DFT results

We ran PBEsol on randomly placed Pd atoms on Cu sites in CuAl2 [I4/mcm] (11.9 per 100 lattice sites, or 36% of the Cu sites) and found that its shortest distance from Pd to the nearest Pd is 2.54 Å, its shortest distance from Pd to the nearest Cu is 2.39 Å, its shortest distance from Pd to the nearest Al is 2.54 Å, its shortest distance from Cu to the nearest Cu is 2.32 Å, its shortest distance from Cu to the nearest Al is 2.52 Å and its shortest distance from Al to the nearest Al is 2.69 Å.